First-principles data

Within DFT (r2SCAN), HgCu2GeSe2S2 (Fmm2) (for T = 300 K) is found to have a median mean free path Λ of thermal energy carriers of 34 nm, a median phonon group velocity (heat-carrying modes) of 1.6 km s⁻¹ and a median lifetime of heat-carrying phonons of 19 ps.